Simulation summary

Ti<sub>3</sub>Nb<sub>3</sub>Ge<sub>2</sub>Si (space group P-62m) / r²SCAN+SOC / formation energy -0.7 eV per atom
TaNiSi (space group Pnma) / SevenNet-l3i5 (machine-learned potential) / formation energy -0.7 eV per atom
Ag<sub>2</sub>BiInS<sub>4</sub> (space group Pmn2<sub>1</sub>) / optB86b-vdW (remark: doubtful: it includes the strain energy of another functional's geometry) / formation energy -0.3 eV per atom
ZnWO<sub>4</sub> (space group P2<sub>1</sub>/c) / DFT (PBEsol) / formation energy -1.9 eV per atom [measured: ZnWO4 (monoclinic, P2/c): formation enthalpy -2.2003 eV/atom (298 K)]
NiAu<sub>4</sub>Zn<sub>3</sub> (space group P4/mmm) / PET-OMat-S (machine-learned potential) / formation energy -0.2 eV per atom
Sr<sub>3</sub>Zn<sub>3</sub>Si<sub>2</sub>Ge (space group R32) / PET-OMat-S (machine-learned potential) / formation energy -0.4 eV per atom
Ga<sub>5</sub>PAs<sub>3</sub>Sb (space group R3m) / DFT (r2SCAN) / formation energy -0.4 eV per atom
VNi<sub>2</sub>Al (space group P4/mmm) / DFT (r2SCAN) (remark: doubtful: it includes the strain energy of another functional's geometry) / formation energy -0.4 eV per atom
Ca<sub>4</sub>PdAg (space group P4/mcc) / hybrid DFT (HSE06) (remark: doubtful: it includes the strain energy of another functional's geometry) / formation energy -0.4 eV per atom
RuCoAl (space group Cmcm) / DFT (LDA) (remark: doubtful: it includes the strain energy of another functional's geometry) / formation energy -0.2 eV per atom
Al2TaNbO8 (space group Cm) / LAK (remark: doubtful: it includes the strain energy of another functional's geometry) / formation energy -3.2 eV per atom
Co<sub>4</sub>Zn (space group I4/m) / OFR2 (remark: doubtful: it includes the strain energy of another functional's geometry) / formation energy 0.0 eV per atom
ZrPt4Hg4 (space group I4/mmm) / WC (remark: doubtful: it includes the strain energy of another functional's geometry) / formation energy -0.2 eV per atom
MgNi<sub>5</sub>AsP (space group C2/c) / PET-OMat-S (machine-learned potential) / formation energy -0.4 eV per atom
CoNiB2 (space group Pmc21) / RPA@r²SCAN / formation energy -0.2 eV per atom
ScIrCoIn (space group F-43m) / DFT (r2SCAN) / formation energy -0.5 eV per atom
Sc<sub>6</sub>PtSeS (space group P-6) / DFT (LDA) / formation energy -1.1 eV per atom
Ca<sub>2</sub>Pb (space group Pnma) / vdW-DF2 (remark: doubtful: it includes the strain energy of another functional's geometry) / formation energy -0.5 eV per atom [measured: formation enthalpy -209.2 kJ/mol, or -0.7227 eV/atom (orthorhombic, 298 K)]
CaAg2Zn2 (space group I4/mmm) / hybrid DFT (HSE06) (remark: doubtful: it includes the strain energy of another functional's geometry) / formation energy -0.2 eV per atom
Co<sub>8</sub>NiAg (space group P3m1) / DFT (PBEsol) / formation energy 0.1 eV per atom
Ga5BAs6 (space group Pm) / DFT (LDA) / formation energy -0.2 eV per atom
La<sub>3</sub>Zn<sub>2</sub>Al (space group P4/mmm) / r²SCAN+SOC / formation energy -0.3 eV per atom
Ga<sub>3</sub>Al<sub>2</sub>P<sub>2</sub>As<sub>3</sub> (space group C2) / PET-OMat-S+D3(BJ) (machine-learned potential) / formation energy -0.4 eV per atom
RuRh<sub>2</sub>NiAl<sub>4</sub> (space group P4mm) / DFT (PBEsol) / formation energy -0.9 eV per atom